{"compound": "Cl2 In1 K1", "space_group": "No. 225", "method": "r²SCAN+rVV10", "ρ [g/cm³]": 3.50, "cohesive energy per atom [eV per atom]": 3.14}
{"compound": "Ge1 Pd1 Se1", "space_group": "No. 29", "method": "HSE", "computed min. direct gap [eV]": 0.61}
{"compound": "scheelite-type NaTcO₄", "space_group": "No. 88", "method": "r²SCAN+rVV10", "orientation-averaged dn/dp [10⁻³ per GPa]": 22.05, "maximum stress-optic coefficient [per TPa]": 7.6, "maximum acousto-optic figure of merit M2 for longitudinal waves [10⁻¹⁵ s³/kg]": 15.33, "maximum n⁷p²/(ρv) for Brillouin scattering [10⁻⁹ m² s/kg]": 433.1}
{"compound": "F20 Ga1 Lu3 Zr2", "space_group": "No. 15", "method": "r²SCAN", "atomic volume [A^3/atom]": 14.9}
{"compound": "MgIn2SiP4", "space_group": "I-42m", "method": "r²SCAN", "computed bandgap energy [eV]": 2.02}
{"compound": "SnSe", "space_group": "P21/m", "method": "vdW-DF-cx", "E_form [eV per atom]": -0.45, "measured": "SnSe (Pnma): formation enthalpy = -94.1 kJ/mol (298 K)"}
{"compound": "Ag2 Bi1 Na1 O4", "space_group": "No. 13", "system": "temperature: 300", "method": "Boltzmann equation in r²SCAN", "BTE-calculated mean phonon thermal conductivity κph at 300 K using the r²SCAN functional [W/m-K]": 1.06}
{"compound": "Ag1 Cd1 P2 Y1", "space_group": "No. 156", "system": "start: r²SCAN", "method": "G0W0 from r²SCAN", "smallest direct quasiparticle gap from G0W0 on top of r2SCAN [eV]": 1.30, "G₀W₀/r²SCAN gap difference Eg(direct) − Eg(fundamental) [eV]": 0.12}
{"compound": "RbLiGeF6", "space_group": "F-43m", "method": "r²SCAN", "high-frequency dielectric constant": 1.98, "minimum optical vibrational frequency [1/cm]": 113, "maximum phonon frequency ω_max at Γ (with NAC) [1/cm]": 626, "dielectric factor 1/ε∞ − 1/ε0 in the Fröhlich coupling": 0.391}
{"compound": "Cd2 I1 P2 Sb1", "space_group": "No. 15", "method": "r²SCAN", "high-frequency dielectric constant": 9.45}
{"compound": "MgBe2As2", "space_group": "P-3m1", "method": "r²SCAN", "E_form [eV per atom]": -0.44}
{"compound": "Hg2O2·H2O", "space_group": "P21", "method": "r²SCAN+D4", "ρ [g/cm³]": 7.92, "signed distance to the hull of all other phases (positive above) [meV per atom]": 41}